Calculated properties

With HSE06 hybrid DFT, we obtain for As1 Ga2 In2 Sb3 (P4mm, no. 99) a ΔEf of 0.02 eV/atom.
Calculations on Re1 S3 Se1 Ta1 (P3m1, no. 156) with DFT-LDA yield a ΔEf of -0.74 eV/atom.
Calculations on Cu1 Ge1 Ti2 (P4/mmm, no. 123) with PET-OMat-S (machine-learned potential) yield a ΔEf of -0.37 eV/atom.
With SevenNet-l3i5 (machine-learned potential), we obtain for C1 La1 N2 O2 Sc1 (P3m1, no. 156) a ΔEf of -2.06 eV/atom.
With OFR2, we obtain for Hf3CP2 (Immm) a ΔEf of -1.17 eV/atom.
With DFT-LDA, we obtain for Al5 Rh3 (Cmm2, no. 35) (remark: doubtful: it includes the strain energy of another functional's geometry) a ΔEf of -0.66 eV/atom.
With DFT (PBEsol), we obtain for Nb7 Pt1 (I4/mmm, no. 139) a ΔEf of -0.20 eV/atom.
With HSE06 hybrid DFT, we obtain for Ag2 Hg1 Sn1 Te4 (I-42m, no. 121) (remark: doubtful: it includes the strain energy of another functional's geometry) a ΔEf of -0.25 eV/atom.
Calculations on MoHgInF6 (P312) with r²SCAN+rVV10 (remark: doubtful: it relaxed to a cell whose proportions differ from the given one's by over 8%) yield a ΔEf of -2.14 eV/atom.
Calculations on Hf1 In1 Ti1 Zn1 (P4mm, no. 99) with MS-B86bl yield a ΔEf of -0.21 eV/atom.
With DFT (PBEsol), we obtain for Hf1 Mg3 Y2 (P4/mmm, no. 123) a ΔEf of 0.04 eV/atom.
With PET-OMAD-S (machine-learned potential), we obtain for Ca2 La1 Se3 (Immm, no. 71) a ΔEf of -1.96 eV/atom.
Calculations on Pb1 Si1 Sn1 Sr2 (Pm, no. 6) with DFT (PBEsol) yield a ΔEf of -0.43 eV/atom.
With r²SCAN-L, we obtain for Ti6Ru2Zn3Cd (I4mm) (remark: doubtful: it includes the strain energy of another functional's geometry) a ΔEf of -0.31 eV/atom.
With BEEF-vdW, we obtain for Ba1 O6 Pt3 (Cmmm, no. 65) (remark: doubtful: it includes the strain energy of another functional's geometry) a ΔEf of -0.94 eV/atom.
Calculations on Li2InGaS4 (I-4) with HSE06 hybrid DFT yield a ΔEf of -1.12 eV/atom.